{"formula": "free-standing (112) slab of tetragonal (P42/nmc) Hf₀.₅Zr₀.₅O₂ with 8 cation layers", "case": "indexed using lattice parameters 3.6, 3.6 and 5.2 Å, Hf planes alternating with Zr planes, 3 exchange(s) of type O → 2 F per 37 Å² on each of the two surfaces", "xc": "one-shot HSE06 on r2SCAN+rVV10 orbitals and geometries", "remark": "not checked against measurements; the film left that phase as it relaxed, and what it became depends on the search; rough, as the bare film leaves this phase", "reaction energy relative to the bare film per O replaced by 2 F, consuming HF and releasing H₂O (negative if favorable) [eV]": -1.961}
{"formula": "OH-terminated amorphous HfO₂ (6.7 OH nm⁻²)", "case": "reaction [C5H7O2]* + Hf(NEtMe)4 → NEtMe* + [C5H7O2]Hf(NEtMe)3* (Hf(NEtMe)4 = tetrakis(ethylmethylamido)hafnium) at a full inhibitor layer of acetylacetone (enol) (bound by Hacac + OH* → C5H7O2* + H2O; 3.3 per nm²), cell footprint 1.19 nm²", "xc": "optB88-vdW//r2SCAN+rVV10", "remark": "not checked against measurements; a higher saddle may lie on the way; an unconfirmed saddle; one patch of a glass that a learned potential made", "transition-state energy relative to the separated reactants [eV]": 1.37}
{"formula": "gas-phase reaction InCl2(OCH2CF3) → InCl2 + OCH2CF3", "xc": "a collision-limit estimate on CCSD(T)//PBE0-D3(BJ)", "remark": "not checked against measurements", "log10 of an upper bound on the high-pressure rate constant in s⁻¹ at 200 °C": -14.8, "log10 of an upper bound on the high-pressure rate constant in s⁻¹ at 300 °C": -8.7, "log10 of an upper bound on the high-pressure rate constant in s⁻¹ at 400 °C": -4.4}
{"formula": "solid Nb(NEt2)5", "case": "molecular crystal, space group P1, 3 formula units per primitive cell", "xc": "r2SCAN+rVV10//rev-vdW-DF2", "remark": "the same calculation in rev-vdW-DF2 missed its lab check on differences between like compounds", "static-lattice sublimation energy [kJ/mol]": 145.3, "sublimation enthalpy at 298 K, estimated as the static lattice energy magnitude minus 2RT [kJ/mol]": 140.3}
{"formula": "amorphous indium gallium oxide with an atomic In:Ga ratio of 1:5", "case": "Ga atom (bonded to 5 O; to 4 O without the defect; 3.89 Å from the defect) at an O vacancy holding one H (charge -1; as H on metal; the missing O was bonded to 3 Ga; nearest metals Ga at 2.1 Å, Ga at 2.2 Å, Ga at 2.3 Å, Ga at 3.1 Å and Ga at 3.7 Å)", "xc": "DFT-r2SCAN", "remark": "not checked against measurements; a learned potential made the glass; metals trap two of the electrons, and in HSE06 such forms are almost never as stable as charge +1; includes a lasting rearrangement of the glass; without the cell's charged background, about 0.2 eV higher per unit of positive charge; with the core hole its sign may differ", "initial-state contribution to the Ga 1s binding energy shift from the average over Ga atoms in the defect-free film [eV]": 0.20, "ΔE_B(Ga 1s, initial state) with respect to the same site in the defect-free cell [eV]": -0.16}
{"formula": "the gas-phase dissociative electron attachment e⁻ + Mo(C4H6)(CO)3 → Mo(C4H6)(CO)2⁻ + CO", "case": "ligand: butadiene", "xc": "B2GP-PLYP-D3(BJ)//ωB97X-D3(BJ)", "remark": "not checked against measurements", "thermochemical onset at 0 K [eV]": 0.56}
{"formula": "bare TiN(100) surface", "case": "reaction MoOCl4 → MoOCl3* + Cl* at a full inhibitor layer of butanethiol (bound by BuSH → C4H9S* + ½ H2; 5.6 per nm²), less one molecule per cell,, 10 Pa gas pressure, 1.78 nm² cell", "xc": "transition-state theory on optB88-vdW//r2SCAN+rVV10", "remark": "not checked against measurements; from a constrained structure, not a true saddle; other bonds change too; the adsorbed precursor is ionized, so this holds only at about one per cell; the inhibitors move aside, over an unknown barrier; the product can fall back, so it assumes a further step that takes 1 s; the reference layer relaxed to a lower form; the top may be a constrained point on the way into the layer; with estimated vibrations", "log10 of the net turnover frequency in s⁻¹ at 250 °C, neglecting competing reactions": 1.2, "log10 of the net turnover frequency in s⁻¹ at 400 °C, neglecting competing reactions": -2.2, "log10 of the net turnover frequency in s⁻¹ at 550 °C, neglecting competing reactions": -4.5}
{"formula": "Co/Si-terminated CoSi₂(110) with an adlayer of O atoms", "case": "1.21 nm² of surface per periodic cell", "xc": "rev-vdW-DF2", "remark": "the surface itself rearranges; at best metastable in rev-vdW-DF2; lies above a mixture of thinner and denser layers in rev-vdW-DF2; the program warned about an electronic state; may be far too high, as forms that rebuild the surface were set aside", "work function Φ at 18.1 nm⁻² [eV]": 5.86, "Bader net charge per adsorbed species (mean) at 18.1/nm² [e]": -1.53}
{"formula": "the aqueous cleavage of the Si-Ge bond of SiH2(GeH3)-GeH3 (a cluster model of SiGe) by HF with acetic acid", "case": "3 further explicit waters, etchant at 1 mol/L, its parts already together, associative path", "xc": "r2SCAN-D4/SMD//B3LYP-D4", "remark": "this method missed its lab check; the change with temperature is unreliable; ωB97M-V's barriers for Ge and SiGe are far above those from measured etch rates", "base-10 logarithm of the per-bond Eyring rate in s⁻¹ at 80 °C and a pre-associated etchant concentration of 1 mol L⁻¹": -2.6}
{"formula": "amorphous In-Ga-Zn oxide (In:Ga:Zn = 2:2:1)", "case": "Ga atom (bonded to 4 O at 1.81 to 1.89 Å), defect-free, quenched sample 4", "xc": "DFT-r2SCAN", "remark": "such values missed their lab check; a learned potential made the glass", "⁷¹Ga quadrupole coupling C_Q (eQV_zz/h) [MHz]": 18.7, "electric-field-gradient (EFG) asymmetry η": 0.83}
{"formula": "polycrystalline fluorite NiSi2 interconnect line with a 1 nm nonconducting liner", "case": "trench twice as deep as wide, 295 K, diffuse walls, grain length a third of the conductor's width", "xc": "PBEsol + a Boltzmann-Landauer line model", "remark": "not checked against measurements; some of the line model's inputs missed their lab checks; the grain boundaries' resistance may not be converged", "line resistance per unit length at 12 nm trench width [Ω/μm]": 5100}
{"formula": "glassy InGaZnO₄", "case": "In atom (with a share of the trapped electrons; neighbours O at 2.14, 2.20, 2.30 and 2.36 Å; nearest metal In at 2.93 Å; 2.85 Å from the defect) at interstitial H (charge -1; as a hydroxyl; nearest metals Ga at 2.5 Å, In at 2.7 Å, In at 2.9 Å, In at 2.9 Å and Zn at 3.0 Å)", "xc": "DFT-r2SCAN", "remark": "a learned potential made the glass; it may ionize in a larger cell; metals trap two of the electrons, and in HSE06 such forms are almost never as stable as charge +1; includes a lasting rearrangement of the glass", "additional s electron count in the atom's sphere compared with its defect-free value": 0.22}
{"formula": "reaction [Cu(H₂O)₄]⁺ + C₅H₈NO₂⁻ ⇌ [Cu(C₅H₈NO₂)(H₂O)] + 3 H₂O in aqueous solution", "case": "ligand, in any protonation state: L-prolinate", "xc": "PBE0-D3(BJ)/SMD//B3LYP-D4 with 12 explicit outer waters", "remark": "the same calculation in ωB97M-V/SMD missed its lab check; the method's mean absolute error on like measurements is 2.2 log units", "log10 of the complex formation constant at 25 °C": 6.6}
{"formula": "ionizing collision of an electron with a free SeBr molecule yielding Se + Br⁺ + 2e", "xc": "CCSD(T)//ωB97X-D3(BJ)", "remark": "not checked against measurements", "thermochemical onset at 0 K [eV]": 13.88}
{"formula": "the aqueous cleavage of the V-O bond of VO(OH)2-OVO(OH)2 (a cluster model of V2O5) by HCl", "case": "3 further explicit waters, etchant at 1 mol/L, its parts already together, an alternative to the lowest path found, a path on which the metal first binds the new group", "xc": "LC-ωPBE-D3(BJ)/SMD//B3LYP-D4", "remark": "this method missed its lab check; the metal has fewer neighbors than in many solids, so may react far more easily than its film; the metal may hold too few waters; ωB97M-V's barriers on metals are below measured ones; forms with a further bridge, which can be much lower, were left out", "Gibbs free energy of activation ΔG‡ at 25 °C for the greatest climb from the reactants or any previously reached minimum [kJ/mol]": 58.7}
{"formula": "non-crystalline ZrO₂ layer over a non-crystalline Al₂O₃ underlayer", "case": "O atom (bonded to 2 Al at 1.87 to 1.89 Å and 2 Zr at 2.19 to 2.21 Å; 0.4 Å into the amorphous ZrO2 from the interface) in a stack", "xc": "DFT-HSE06", "remark": "one small model of the interface", "O IAO charge (ground state) [e]": -0.85}